compound  space group  method  remark  alloy formation enthalpy from the P$\bar{3}$m1 parent compounds GeTe$_{2}$ and GeSe$_{2}$ [meV/atom]
Ge$_{4}$TeSe$_{7}$  P3m1, #156  r²SCAN  doubtful: the cell and its end members may not have kept one structure  15.66